Within MACE-MPA-0 (machine-learned potential), Ca2NbSnO6 (space group I4/m) is found to have a ΔH_f of -2.59 eV per atom.
Within DFT (PBEsol), C54 TiGe2 (space group Fddd) (-1.5% biaxial strain in the (001) plane) is found to have a density of states within about 0.2 eV of the Fermi energy of 0.367 states/eV per atom, an E(ε) − E(0) of 6.559 meV atom⁻¹ and an average in-plane stress (σ_xx + σ_yy)/2 (tensile > 0) of -4.123 GPa.
ScInO₃ (space group P6₃/mmc) (on the lattice of InGaO3) was studied in DFT (PBE), where its mean nearest-neighbour distance equals 2.038 Å and its average of the 5 shortest interatomic distances from the Sc site equals 1.990 Å.
A free-standing 2D crystal of Ga (elemental gallium) was studied in PET-OMAD-S (machine-learned potential), where its mean 2D Young's modulus equals 31.74 N/m.
Cd4SnSiO8 (space group F-43m) was studied in r2SCAN meta-GGA, where its electron effective mass m* equals 0.23 m_0.
Within DFT (PBE), WZr₂ (space group Cmmm) (remark: doubtful: it includes the strain energy of another functional's geometry) is found to have a ΔH_f of 0.20 eV per atom.
Co2Ni2SiGe (space group P3m1) (at 2.5 GPa) was studied in DFT (PBEsol), where its lattice parameter along the a axis equals 3.888 Å, its lattice parameter c equals 4.916 Å, its density ρ equals 8.671 g/cm3 and its mean nearest-neighbour distance equals 2.308 Å.
VFe3N (space group P4/mmm) (-1.5% biaxial strain in the (110) plane, other dimensions held) was studied in DFT (PBEsol) (remark: doubtful), where its net spin moment equals 0.68 Bohr magnetons per atom.